With r2SCAN with HSE06 band edges, we obtain for a zinc-on-magnesium substitution (Zn_Mg) in cesium magnesium hydride (CsMgH₃) [R-3m, rhombohedral] (Wyckoff position 3b (0, 0, 0.5), chemical potentials fixed by the host's decomposition products) a formation energy at the VBM for charge state +2 of -2.22 eV, a formation energy at the VBM for charge state 0 of 1.30 eV and a formation energy at the VBM for charge state -1 of 5.71 eV.
With HSE06, we obtain for Sc vacancy in ScAlO3 perovskite [Pnma] a transition level ε(-2/-3) measured from the VBM of 1.70 eV and a transition level ε(-2/-3) measured down from the CBM of 4.87 eV.
Calculations on the (101) surface of Nb4CoP [P4/mcc] (ending in 2 Nb over CoP) with r²SCAN yield a specific surface energy of 2.40 J m-2.
Calculations on a hydrogen–vacancy defect pair (Hᵢ–V_O) in ferroelectric orthorhombic hafnium(IV) oxide with HSE06 (remark: the atom fills the vacancy) yield a binding energy E_b (positive if bound) for (V_O–Hᵢ)[+1] from V_O[0] + Hᵢ[+1] of 2.70 eV.
Calculations on the (0 1 0) surface plane of marcasite-type ruthenium diarsenide [Pnnm, orthorhombic] (outermost layer As, subsurface Ru, from the bulk band edges) with r²SCAN yield an ionization energy of 5.59 eV.
With r²SCAN, we obtain for K₂AgSb₃O₉ [Pn-3, cubic] an E_above_hull of 0.0 meV per atom, an E_coh of 4.10 eV per atom, a crystallographic density D_x of 5.34 g/cm³ and a formation energy E_f calculated with spin–orbit coupling (SOC) of -1.570 eV per atom.
With PBE0, we obtain for Al on Si's site next to B on Si's site in HfSiO4 [I41/amd] (remark: the host may rearrange around Al_Si–B_Si(+1); Al_Si–B_Si can rearrange into a lower defect) a binding energy E_b (positive if bound) for (Al_Si–B_Si)[+1] from Al_Si[0] + B_Si[+1] of 0.52 eV.
With HSE06, we obtain for Sc on Ga's site next to interstitial N in wurtzite GaN [P63mc] a transition level ε(+2/+1) measured from the VBM of 0.51 eV, a transition level ε(+2/+1) measured down from the CBM of 2.69 eV, a transition level ε(+1/0) measured from the VBM of 1.39 eV, a transition level ε(+1/0) measured down from the CBM of 1.81 eV, a transition level ε(0/-1) measured from the VBM of 2.40 eV and a transition level ε(0/-1) measured down from the CBM of 0.79 eV.